Computed values

[DFT-HSE06] tetragonal SrSiAs₂ (space group #122): ΔEf = -0.71 eV per atom
[HSE06+D3(BJ)] trigonal Sn₃S₂Se₄ (space group #156), uniaxial strain ε = -1% along [0001]: calculated band-gap energy = 1.37 eV
[PET-OMat-S (machine-learned potential)] trigonal Si₃Ge₂Sn (space group #156), uniaxial strain ε = -2.4% along [0001]: strain energy per atom = 5.637 meV per atom, σ (uniaxial, tension positive) = -3.074 GPa
[DFT-PBEsol] MgGaAlSe2Te2 (space group P1): K0 = 31 GPa
[r2SCAN+rVV10] trigonal Sn₂TiS₃Se₃ (space group #156), under an applied pressure of 1 GPa (remark: without LO-TO splitting): ω_max(Γ) = 350 1/cm
[DFT-PBEsol] LiGaGe-type lithium zinc antimonide: cell volume per atom = 19.7 Å^3/atom
[DFT-HSE06] cubic strontium metasilicate (SrSiO₃) (space group #221) (remark: without LO-TO splitting): ω_max(Γ) = 643 1/cm
[DFT-PBEsol] trigonal intermetallic V₅Mo (space group #164), +1.2% (0001) biaxial strain (remark: doubtful): strain energy per atom = 1.678 meV per atom